Simulation summary

* WSbBr (#187), keeping the WAsBr lattice: PBE+D3(BJ) electronic density of states near the Fermi level (within about 0.2 eV) 0.700 states/eV per atom
* intermetallic ZrTa2 (#227): DFT (PBEsol) electronic density of states near the Fermi level (within about 0.2 eV) 1.923 states/eV per atom
* K (Im-3m): DFT (PBEsol) electronic density of states near the Fermi level (within about 0.2 eV) 0.750 states/eV per atom, ⟨vF⟩ 8.130 10⁵ m/s, direction-averaged Drude plasma frequency 4.225 eV, mean ρ0 × λ over crystal directions 21.84 10⁻¹⁶ Ω m²; vs experiment: plasma energy = 3.9 eV
* intermetallic RuCo (#65): DFT-LDA electronic density of states near the Fermi level (within about 0.2 eV) 1.699 states/eV per atom, ⟨vF⟩ 3.054 10⁵ m/s, DOS spin polarization near EF -28.51 %, largest atomic spin magnetic moment 1.375 μ_B
* VWS2Se2 (#156): vdW-DF-cx electronic density of states near the Fermi level (within about 0.2 eV) 0.267 states/eV per atom, DOS spin polarization near EF -42.91 %, largest atomic spin magnetic moment 0.830 μ_B
* intermetallic Co3Ag (#47), keeping the Co3Pd lattice: DFT (PBEsol) electronic density of states near the Fermi level (within about 0.2 eV) 1.062 states/eV per atom, ⟨vF⟩ 2.847 10⁵ m/s, DOS spin polarization near EF -72.85 %, largest atomic spin magnetic moment 1.654 μ_B
* NiFe2 (Fm-3m): DFT (PBEsol) electronic density of states near the Fermi level (within about 0.2 eV) 1.150 states/eV per atom, ⟨vF⟩ 2.468 10⁵ m/s, DOS spin polarization near EF -70.98 %, elastic constant C11 184.0 GPa, elastic constant C12 143.3 GPa, elastic constant C44 -11.04 GPa
* intermetallic MgAl (#166), keeping the InAl lattice: WC electronic density of states near the Fermi level (within about 0.2 eV) 0.425 states/eV per atom, ⟨vF⟩ 11.72 10⁵ m/s
* hexagonal RuHfP, biaxial ε∥ = -3%, (11-20) plane: DFT (PBEsol) electronic density of states near the Fermi level (within about 0.2 eV) 0.557 states/eV per atom, mean in-plane stress σ∥ (positive = tensile) -13.34 GPa
* MgSn2CdS4 (Cmmm), at 4 GPa: LAK electronic density of states near the Fermi level (within about 0.2 eV) 0.118 states/eV per atom
* TaWSSe3 (P3m1), -1% uniaxial strain along [11-20]: PBE+D3(BJ) electronic density of states near the Fermi level (within about 0.2 eV) 0.443 states/eV per atom, energy relative to the unstrained structure 1.117 meV atom⁻¹, uniaxial tensile stress (negative in compression) -1.808 GPa
* intermetallic Hf3Zr (#25): r²SCAN+SOC electronic density of states near the Fermi level (within about 0.2 eV) 0.696 states/eV per atom, ⟨vF⟩ 3.759 10⁵ m/s
* hafnium vanadium boride HfVB2 (#26): DFT (PBEsol) electronic density of states near the Fermi level (within about 0.2 eV) 0.376 states/eV per atom
* 9R lithium: BLYP electronic density of states near the Fermi level (within about 0.2 eV) 0.491 states/eV per atom, ⟨vF⟩ 7.653 10⁵ m/s
* aluminum antimonide (#166), pressure: 2 GPa: DFT-LDA electronic density of states near the Fermi level (within about 0.2 eV) 0.522 states/eV per atom, ⟨vF⟩ 13.34 10⁵ m/s
* ZrTi3Si3Ge (Pm), -1.6% biaxial strain in the (001) plane: DFT (PBE) electronic density of states near the Fermi level (within about 0.2 eV) 0.315 states/eV per atom, energy relative to the unstrained structure 6.675 meV atom⁻¹, mean in-plane stress σ∥ (positive = tensile) -4.189 GPa